With RPBE//rev-vdW-DF2, we obtain for the reaction Al(acac)(CH3)2* → Al(CH3)2* + acac* on Al/Co-terminated CoAl(110) (acac: acetylacetonate) (remark: the program warned about an electronic state; only an estimate, as no saddle converged; the reactant is unbound in this method, so this means little) an activation barrier relative to the adsorbed reactant of 0.85 eV. With optB88-vdW//rev-vdW-DF2, we obtain for the reaction Ru(cymene)* → Ru(cyclo[C(CH(CH3)2)CHCHC(CH2)CHCH])* + H* on Ru(0001) (cymene: p-cymene) (remark: the same calculation in rev-vdW-DF2 missed its lab check) an activation barrier relative to the adsorbed reactant of 0.98 eV. With optB88-vdW//rev-vdW-DF2, we obtain for the reaction SiHOCH(CH3)2* → CH3CH(CH3)O* + SiH* on Si-terminated C54-TiSi2(111) (remark: the same calculation in rev-vdW-DF2 missed its lab check) an activation barrier relative to the adsorbed reactant of 0.64 eV. Calculations on CH3C* dissociation to CH2C* + H* at the (321) surface of molybdenum with RPBE//rev-vdW-DF2 yield an activation barrier relative to the adsorbed reactant of 0.29 eV.